We ran r²SCAN+rVV10 on one CO molecule in amorphous silicon oxycarbide with 9% C and no H (modelled as Si42C10O64) (at one cell's bottleneck, in a ring of 12 Si, 1 C and 11 O atoms, centred 2.84 Å from the nearest atom of the undisturbed glass, closest contact C to O 2.85 Å) (remark: the glass is a bond-switching model; for the intact gas, which may also react with the glass) and found that its length of the hop over the barrier is 5.9 Å, its largest net move of an atom of the glass in the hop over the barrier is 0.0 Å, its barrier of that single hop from its shallower side (at coarser settings) is 0.11 eV and its barrier of that single hop from its deeper side (at coarser settings) is 0.18 eV.
We ran r²SCAN+rVV10 on one H2O molecule in borophosphosilicate glass with a 3:2:14 molar ratio of boron to phosphorus to silicon (model composition Si28B6P4O75) (one cell's bottleneck, ring composition 8 Si, 2 B, 1 P, 11 O, center 2.04 Å from the nearest unperturbed host atom, shortest guest–host distance 1.58 Å (H–O)) (remark: the glass is a bond-switching model; a lower path may be missing) and found that its length of the hop over the barrier is 4.3 Å, its largest net move of an atom of the glass in the hop over the barrier is 0.5 Å, its barrier of that single hop from its shallower side (at coarser settings) is 0.50 eV and its barrier of that single hop from its deeper side (at coarser settings) is 0.56 eV.
We ran r²SCAN+rVV10 on one CH4 molecule in porous organosilicate glass (SiCOH) with a CH3:Si ratio of 2:3 (Si27C18O45H54 model) (at the bottleneck in one periodic cell, closest contact 2.41 Å between H of the gas and H of the glass, opening centred 2.71 Å from the nearest atom of the undisturbed structure) (remark: the glass is a bond-switching model; the gas only turns or shifts at the saddle; one of the path's saddles is unconfirmed, so the barrier may be too low; a lower path may be missing) and found that its length of the hop over the barrier is 0.3 Å, its largest net move of an atom of the glass in the hop over the barrier is 0.2 Å, its barrier of that single hop from its shallower side (at coarser settings) is 0.01 eV and its barrier of that single hop from its deeper side (at coarser settings) is 0.01 eV.
We ran r²SCAN+rVV10 on one Kr atom in amorphous SiO2 with one OH group to six Si (modelled as Si36O75H6) (at one cell's bottleneck, centred 0.87 Å from the nearest atom of the undisturbed glass, closest contact Kr to H 2.74 Å) (remark: the glass is a bond-switching model) and found that its length of the hop over the barrier is 5.8 Å, its largest net move of an atom of the glass in the hop over the barrier is 1.1 Å, its barrier of that single hop from its shallower side (at coarser settings) is 0.52 eV and its barrier of that single hop from its deeper side (at coarser settings) is 1.12 eV.